Simulation summary

At the r²SCAN level, Mg substituting for Al at the I2 intrinsic stacking fault on (0001) in aluminum nitride (P6₃mc) (in the q = -1 charge state) shows a net atomic charge of Mg from Bader analysis, site nearest the fault plane of 1.69 e, a d_min(Mg–X) at the site nearest the fault plane, X = any neighboring atom of 2.027 Å, a Bader charge on Mg in the bulk-like region far from the fault of 1.69 e and a Mg nearest-neighbour distance far from the fault plane of 2.022 Å. At the r²SCAN level, a Mg atom occupying a Hf lattice site complexed with a Sn atom occupying a Hf lattice site in baddeleyite-type hafnium oxide (charge 0, atom: Mg with 7 O at 2.03 to 2.31 Å, part of the defect) shows a ground-state Bader charge of Mg of 1.71 e. According to r2SCAN+rVV10, single Mg atom on free-standing pristine h-BN monolayer (at the relaxed adatom position) has a Bader effective charge of Mg, positive for electron loss of 0.06 e, a Hirshfeld spin moment of Mg of 0.00 μB, a total spin magnetic moment of 0 μB, a nearest-neighbour Mg–B distance of 3.80 Å and a nearest-neighbour Mg–N distance of 3.80 Å. According to r²SCAN, an extra Mg atom in amorphous TiO2 (charge +2, mean over cells) (remark: a learned potential made the glass) has a Bader charge of Mg at the start of migration of 1.78 e, a N↑ − N↓ in the initial state of migration of 0 μB, a nearest-neighbor distance of Mg in the initial state of migration of 2.01 Å and an initial-state strain energy of the glass matrix for migration of 1.63 eV. At the r²SCAN level, cleavage through a sheet of Mg on Si sites in the (111) plane of Si (Fd-3m) (1.95 Mg per nm² or 1 per 4 primitive cells of the plane, neutral cell, cut between atomic planes 2.36 Å apart, with Mg in the crystal before cleaving) shows a QTAIM atomic charge q(Mg) of 1.42 e, a shortest Mg-Si interatomic distance of 2.499 Å and an elongation along the sheet normal of 0.18 Å. According to r²SCAN, a vacancy on the Mg sublattice complexed with interstitial H in B1 magnesium oxide (in the q = -1 charge state) has a Q_Mg (Bader, single atom at r = 4.3 Å from the defect centre) of 1.66 e and a Q_Mg (Bader, single atom at r = 4.7 Å from the defect centre) of 1.66 e. At the r²SCAN level, Mg on Zn's site next to interstitial F in InGaZnO4 (P2/m) (Ga and Zn ordered in rows, charge -1, atom: Mg with 1 F at 1.91 Å and 5 O at 2.01 to 2.21 Å, part of the defect) shows a ground-state Bader charge of Mg of 1.69 e. At the r²SCAN level, magnesium on an aluminum site at an antiphase domain boundary lying on (112) in nickel monoaluminide (Pm3̄m) (1/2[111̄] translation across the fault plane) shows a net atomic charge of Mg from Bader analysis, site nearest the fault plane of 1.58 e, a d_min(Mg–X) at the site nearest the fault plane, X = any neighboring atom of 2.501 Å, a Bader charge on Mg in the bulk-like region far from the fault of 1.60 e, a Mg nearest-neighbour distance far from the fault plane of 2.542 Å and a relaxation volume at a bulk-like site far from the fault plane of 3.1 Å³. At the r²SCAN level, an interstitial Mg atom in OSG (SiCOH) with two methyl groups per three Si atoms (total charge +2, sample mean over the set of cells) (remark: the glass is a bond-switching model; a saddle is unconfirmed) shows a Bader charge of Mg at the migration saddle point of 1.79 e, a M_tot (migration transition state) of 0 μB, a Mg nearest-neighbor distance at the top of the migration barrier of 1.99 Å and a host strain energy at the saddle point of the hop of 1.94 eV. According to rev-vdW-DF2, Mg adatom on a free-standing 1H-TaS₂ monolayer containing a single top-layer S vacancy (adsorbed from above) has a Bader effective charge of Mg, positive for electron loss of 1.26 e, a Hirshfeld spin moment of Mg of 0.00 μB, a total spin magnetic moment of 0 μB, a nearest-neighbour Mg–S distance of 2.56 Å and a nearest-neighbour Mg–Ta distance of 2.92 Å. According to r²SCAN, magnesium on an iridium site at an antiphase domain boundary lying on (110) in AlIr (Pm3̄m) (1/2[11̄1] shift, after a sideways translation away from the ideal geometry) has a net atomic charge of Mg from Bader analysis, site nearest the fault plane of 1.60 e, a d_min(Mg–X) at the site nearest the fault plane, X = any neighboring atom of 2.659 Å, a Bader charge on Mg in the bulk-like region far from the fault of 1.60 e, a Mg nearest-neighbour distance far from the fault plane of 2.64 Å and a relaxation volume at a bulk-like site far from the fault plane of 3.6 Å³. According to r2SCAN+rVV10, single Mg atom on freestanding pristine monolayer 1T-HfSe₂ (at the relaxed adatom position) has a Bader effective charge of Mg, positive for electron loss of 1.65 e and a nearest-neighbour Mg–Se distance of 2.44 Å.